formula, space group, theory, ε∞ (r2SCAN), lab value
high-temperature LaBO3, -, DFT-r2SCAN, 3.48, -
Pb2BrCl3, Pmc21, DFT-r2SCAN, 4.80, -
NbTeBr3, No. 13, DFT-r2SCAN, 6.09, -
CsBiSiS4, P21/c, DFT-r2SCAN, 5.24, -
zinc-blende AlAs, -, DFT-r2SCAN, 8.16, electronic permittivity = 8.18 (zincblende)
Li5CuTe3, P3m1, DFT-r2SCAN, 5.64, -
Si2O3(OH)2, Ccc2, DFT-r2SCAN, 2.21, -
Li2BeF4, No. 227, DFT-r2SCAN, 2.01, -
Ba4InNbO8, Cmmm, DFT-r2SCAN, 4.20, -
LiScSiO4, No. 63, DFT-r2SCAN, 3.31, -
ThP2O7, No. 11, DFT-r2SCAN, 2.55, -
KNbSe2, No. 194, DFT-r2SCAN, 10.64, -